First-principles data

transition-state theory on HSE06-D3(BJ)//r²SCAN+rVV10 predicts that the reaction [C2H3O2]* + Ru(EtCp)2 → EtCp* + [C2H3O2]Ru(EtCp) (Ru(EtCp)2 = bis(ethylcyclopentadienyl)ruthenium) at a full inhibitor layer of acetic acid (bound by AcOH + OH* → C2H3O2* + H2O; 3.4 per nm²), less one molecule per cell, on amorphous SiO₂ film surface with an areal OH density of 4.1/nm² (1.45 nm² surface unit cell, gas-phase pressure of 10 Pa) (remark: not checked against measurements; from a constrained structure, not a true saddle; one patch of a glass that a learned potential made; the slab has a lower form; with estimated vibrations) has a log10 of the rate constant of the reaction from the adsorbed state in s⁻¹ (250 °C) of -21.4.